DFT results

1. Cd2 S1 Se1(110) surface [P4/mmm, #123], 11.0 Å film: PBE+D3 (remark: doubtful: the gap is so narrow that the bands may be crossed or inverted) calculated band gap 0.13 eV
2. gamma-GaSe [R3m], sheet, 3 layers: DFT (LDA) electron affinity 4.46 eV [measured: GaSe (phase not stated): electron affinity 3.35 eV]
3. Pb1 S3 Se1 Sn3 [P4/mmm, #123]: PET-OMat-S (machine-learned potential) volume 26.3 Å³ per atom
4. α-Si3N4, neutral H at an interstitial site (H_i), 28-atom cell, Si-rich: MACE-MPA-0+D3(BJ) (machine-learned potential) defect formation energy 0.46 eV
5. IrTeSe [Cm]: DFT-PBE energy of formation -0.29 eV per atom
6. As1 Ga2 Sb1, (11-20) thin film, about 8 Å thick ({110} on the underlying cubic axes): DFT-PBEsol calculated band gap 0.74 eV
7. Al1 Ga1 In2 Te4 [I222, #23]: DFT (LDA) (remark: doubtful: it includes the strain energy of another functional's geometry) energy of mixing from In3GaTe4 and Al3GaTe4 in the I-42m structure 51.85 meV/atom
8. Br6 Pb1 Zr1 [P312, #149], free-standing 2D crystal, 2 layers: rev-vdW-DF2 ionization potential 7.06 eV
9. Al1 Ga1 In2 O6 [P-6m2, #187], neutral Ga antisite on the In site (GaIn), 30-atom cell, from the pure elements: PBE+D4 (remark: doubtful: it includes the strain energy of another functional's geometry) defect formation energy -0.53 eV
10. Pb2 Se1 Te1 [P-1, #2], neutral Pb vacancy (VPb) (next to 2 Se and 4 Te), 24-atom cell, from the pure elements: DFT-PBEsol defect formation energy 1.84 eV
11. Li2AgAlN2 [Pmn21], neutral H interstitial, 24-atom cell, from the pure elements: DFT-PBE defect formation energy 0.04 eV
12. Cs2PbO3 [Cmc21]: HSE06@PBE calculated widest gap near the Fermi level 2.954 eV, calculated gap between filled and empty levels 2.954 eV
13. Ag1 As2 Ni1 Sr1 [I-4m2, #119], neutral As antisite on the Ag site (AsAg), under +2% of biaxial strain in the (001) plane, 25-atom cell, from the pure elements: r²SCAN+rVV10 (remark: doubtful: it includes the strain energy of another functional's geometry) defect formation energy 0.85 eV
14. HfTiO4 [C2/m], (100) surface, 15.1 Å film: DFT-PBEsol surface energy 1.05 J/m²
15. Nb1 Si4 Ti1 [F222, #22], Mn-for-Ti substitution (MnTi), 1 in 6: DFT-r2SCAN (remark: doubtful) substitution energy 1.87 eV
16. Ni2 Ru1 Si6(100) surface [I4/mmm, #139], 7.8 Å film: DFT-PBE density of states within about 0.2 eV of the Fermi level 0.434 states/eV per atom